DFT results

| Compound | Symmetry | System | Theory | Result |
|---|---|---|---|---|
| ZrTaCu₂ | #187 | - | PBEsol | elastic constant C33 233.0 GPa; elastic constant C44 45.36 GPa; Drude plasma energy (mean over directions) 4.312 eV; Drude plasma energy (in the basal plane) 4.397 eV; Drude plasma energy (along c) 4.137 eV; resistivity times mean free path, ρλ (mean over directions) 13.81 10⁻¹⁶ Ω m² |
| CaNi₂P₂ | #139 | - | PBEsol | elastic constant C33 237.3 GPa; elastic constant C44 95.85 GPa; Poisson's ratio (Hill average) 0.242; longitudinal speed of sound in a polycrystal 6.756 km/s; transverse speed of sound in a polycrystal 3.939 km/s; elastic Debye temperature 541.8 K |
| InGaN2 | R-3m | +1% uniaxial strain along [0001] | PBEsol | elastic constant C33 410.2 GPa; elastic constant C44 102.8 GPa; energy relative to the unstrained cell 1.167 meV/atom; uniaxial stress, positive in tension 3.712 GPa; Poisson's ratio (Hill average) 0.294; longitudinal speed of sound in a polycrystal 6.314 km/s |
| K2PtC2 | P-3m1 | - | PBEsol | elastic constant C33 363.1 GPa; elastic constant C44 6.10 GPa; Poisson's ratio (Hill average) 0.301 |